low-density a-InGaZnO₄ (ρ = 5.53 g/cm³), O atom (bonded to 2 Ga and 1 Zn; to 1 In and 2 Ga without the defect; 3.92 Å from the defect) at interstitial H (charge -1; as a hydroxyl; nearest metals In at 2.6 Å, Ga at 2.6 Å, Ga at 3.1 Å, In at 3.3 Å and Ga at 3.4 Å)
functional: LAK on r2SCAN geometries
remark: such values missed their lab check; a learned potential made the glass; metals trap two of the electrons, and in HSE06 such forms are almost never as stable as charge +1
nuclear quadrupole coupling constant C_Q of ¹⁷O: 4.57 MHz